With r2SCAN+rVV10, we obtain for alphaII-vanadyl phosphate a pressure dependence of the mean index of refraction d⟨n⟩/dP of 21.63 10⁻³ per GPa, a maximum stress-optic constant C of 6.63 per TPa, a maximum acousto-optic figure of merit M_2 for longitudinal waves of 40.5 10⁻¹⁵ s³/kg and a highest value of the Brillouin figure n⁷p²/(ρv) of 792 10⁻⁹ m² s/kg.

With DFT-r2SCAN, we obtain for KClO3 phase II (space group R3m) a pressure dependence of the mean index of refraction d⟨n⟩/dP of 31.14 10⁻³ per GPa, a maximum stress-optic constant C of 9.2 per TPa and a maximum acousto-optic figure of merit M_2 for longitudinal waves of 28.55 10⁻¹⁵ s³/kg.

Calculations on orthorhombic potassium peroxide (space group Cmce) with r2SCAN+rVV10 yield a pressure dependence of the mean index of refraction d⟨n⟩/dP of 5.83 10⁻³ per GPa, a maximum stress-optic constant C of 7.8 per TPa, a maximum acousto-optic figure of merit M_2 for longitudinal waves of 1.71 10⁻¹⁵ s³/kg and a highest value of the Brillouin figure n⁷p²/(ρv) of 47.3 10⁻⁹ m² s/kg.

Calculations on tetragonal Ba3H2I3F (space group P4/nmm) with r2SCAN+rVV10 yield a pressure dependence of the mean index of refraction d⟨n⟩/dP of 22.52 10⁻³ per GPa, a maximum stress-optic constant C of 9.8 per TPa, a maximum acousto-optic figure of merit M_2 for longitudinal waves of 30 10⁻¹⁵ s³/kg and a highest value of the Brillouin figure n⁷p²/(ρv) of 268.6 10⁻⁹ m² s/kg.

With r2SCAN+rVV10, we obtain for orthorhombic potassium tribromide (space group Pnma) a pressure dependence of the mean index of refraction d⟨n⟩/dP of 65.77 10⁻³ per GPa, a maximum stress-optic constant C of 84.01 per TPa, a maximum acousto-optic figure of merit M_2 for longitudinal waves of 188 10⁻¹⁵ s³/kg and a highest value of the Brillouin figure n⁷p²/(ρv) of 2432.9 10⁻⁹ m² s/kg.

Calculations on rhombohedral AuAlS2 (space group R-3m) with r2SCAN+rVV10 yield a pressure dependence of the mean index of refraction d⟨n⟩/dP of 14.48 10⁻³ per GPa, a maximum stress-optic constant C of 33.4 per TPa, a maximum acousto-optic figure of merit M_2 for longitudinal waves of 28.68 10⁻¹⁵ s³/kg and a highest value of the Brillouin figure n⁷p²/(ρv) of 701 10⁻⁹ m² s/kg.

With r2SCAN+rVV10, we obtain for orthorhombic sodium dimolybdate (space group Cmce) a pressure dependence of the mean index of refraction d⟨n⟩/dP of 11.85 10⁻³ per GPa, a maximum stress-optic constant C of 7.7 per TPa, a maximum acousto-optic figure of merit M_2 for longitudinal waves of 8.56 10⁻¹⁵ s³/kg and a highest value of the Brillouin figure n⁷p²/(ρv) of 335 10⁻⁹ m² s/kg.

With r2SCAN+rVV10, we obtain for RbW2SbO8 (space group P2/c) a pressure dependence of the mean index of refraction d⟨n⟩/dP of 37.03 10⁻³ per GPa, a maximum stress-optic constant C of 42.99 per TPa, a maximum acousto-optic figure of merit M_2 for longitudinal waves of 139.1 10⁻¹⁵ s³/kg and a highest value of the Brillouin figure n⁷p²/(ρv) of 1313.8 10⁻⁹ m² s/kg.